Calculated properties

formula  space group  case  theory  remark  result
α-cristobalite SiO2(101) with 4.9 single silanols per nm²  -  Mg atom (bonded to 4 N, and to O of the surface) of intact adsorbed bis(N,N'-diisopropylacetamidinato)magnesium, coverage 0.61 per nm²  PBEsol ΔSCF on r2SCAN+rVV10 geometries  its lab check passed, but had no case like this; its calibration, in a metal, may not carry over; at best metastable, as a reacted form is lower  BE(Mg 2p3/2) relative to E_vac of the surface prior to adsorption (single-line experimental calibration) 55.51 eV
diamond-cubic Ge  Fd-3m  Au on Ge's site, at the measured lattice, charge 0, spin 1/2, about Cs symmetry, nucleus: Ge with 4 Ge at 2.45 to 2.49 Å, 4.55 Å from the atom with the most spin, mean of 2 alike  r2SCAN on HSE06 geometries  sensitive to the k-mesh; rough, as it's sensitive to the k-mesh; the isotropic part lacks core polarization  isotropic ⁷³Ge hyperfine constant -4.97 MHz; ⁷³Ge dipolar hyperfine constant T (A∥ = a_iso + 2T) -1.03 MHz